{"compound": "MnFe5Ga4", "space_group": "P4/mmm", "system": "+1.12% shear strain between [100] and [001]", "method": "GGA-PBEsol", "⟨d_NN⟩ [Å]": 2.452, "shortest Fe–neighbor distance in the first coordination shell [Å]": 2.403}
{"compound": "RuCu3Al", "space_group": "I4mm", "system": "on the lattice of CoCu3Al", "method": "GGA-PBEsol", "⟨d_NN⟩ [Å]": 2.444, "mean Ru-site bond distance (CN = 14) [Å]": 2.668}
{"compound": "lithium indium ditelluride", "space_group": "I-42d", "system": "using the LiGaTe2 cell parameters", "method": "GGA-PBEsol", "⟨d_NN⟩ [Å]": 2.641, "mean In-site bond distance (CN = 4) [Å]": 2.745}
{"compound": "NiRbCsBr5", "space_group": "Imm2", "system": "using the CsRbNiCl5 cell parameters", "method": "HSE", "⟨d_NN⟩ [Å]": 2.674, "average distance from the Br site to its first coordination shell [Å]": 2.378}
{"compound": "Sn2Pt5", "space_group": "P4/mmm", "system": "+2% [110] uniaxial strain, lateral dimensions fixed", "method": "r²SCAN", "⟨d_NN⟩ [Å]": 2.757, "shortest Sn–neighbor distance in the first coordination shell [Å]": 2.723, "maximum distance from Sn to its first-shell neighbors [Å]": 2.899}
{"compound": "RhCdSi2", "space_group": "P4/nmm", "system": "using the ZnRhSi2 cell parameters", "method": "r²SCAN", "⟨d_NN⟩ [Å]": 2.444, "mean Cd-site bond distance (CN = 13) [Å]": 2.890}
{"compound": "Hg3Cd2S2Se3", "space_group": "Cm", "system": "-3.6% (100) biaxial strain, out-of-plane dimension fixed", "method": "r²SCAN", "⟨d_NN⟩ [Å]": 2.529, "shortest S–neighbor distance in the first coordination shell [Å]": 2.474, "maximum distance from S to its first-shell neighbors [Å]": 2.549}
{"compound": "HfNbLiCuSn4", "space_group": "Pmm2", "system": "on the lattice of HfZrLiCuSn4", "method": "r²SCAN", "⟨d_NN⟩ [Å]": 2.813, "mean Nb-site bond distance (CN = 12) [Å]": 3.087}
{"compound": "Ag5Ta", "space_group": "P-62m", "method": "r²SCAN", "remark": "doubtful", "⟨d_NN⟩ [Å]": 2.829}
{"compound": "C13H6Se12", "space_group": "P-1", "system": "on the lattice of C13H6S12", "method": "rVV10", "⟨d_NN⟩ [Å]": 1.491, "mean Se-site bond distance (CN = 2) [Å]": 1.930}
{"compound": "Pd4Pt3Fe4Mn", "space_group": "Pmmm", "system": "shear strain of +4.5% between the [100] and [010] directions", "method": "GGA-PBEsol", "remark": "not the ground state", "⟨d_NN⟩ [Å]": 2.619, "shortest Pd–neighbor distance in the first coordination shell [Å]": 2.612, "maximum distance from Pd to its first-shell neighbors [Å]": 2.768}
{"compound": "CoAg6Al", "space_group": "P4/mmm", "system": "+2.25% biaxial strain in the (001) plane, other dimensions held", "method": "GGA-PBEsol", "⟨d_NN⟩ [Å]": 2.821, "shortest Al–neighbor distance in the first coordination shell [Å]": 2.863, "maximum distance from Al to its first-shell neighbors [Å]": 2.881}
{"compound": "Mg5HgS4Se2", "space_group": "P3m1", "system": "-4.5% biaxial strain in the (11-20) plane, other dimensions held", "method": "HSE", "⟨d_NN⟩ [Å]": 2.407, "shortest Hg–neighbor distance in the first coordination shell [Å]": 2.479, "maximum distance from Hg to its first-shell neighbors [Å]": 2.604}
{"compound": "NbTa4CrB6", "space_group": "P2/m", "system": "using the CrTa4NbC6 cell parameters", "method": "r²SCAN", "⟨d_NN⟩ [Å]": 2.184, "mean B-site bond distance (CN = 6) [Å]": 2.218}
{"compound": "Ni4CoFe3", "space_group": "P4/mmm", "system": "using the Fe3CoPt4 cell parameters", "method": "GGA-PBEsol", "⟨d_NN⟩ [Å]": 2.633, "mean Ni-site bond distance (CN = 12) [Å]": 2.659}
{"compound": "MgCaSrPAs", "space_group": "Cmc2_1", "system": "+3.6% (100) biaxial strain, out-of-plane dimension fixed", "method": "HSE", "⟨d_NN⟩ [Å]": 2.803, "shortest Mg–neighbor distance in the first coordination shell [Å]": 2.581, "maximum distance from Mg to its first-shell neighbors [Å]": 2.823}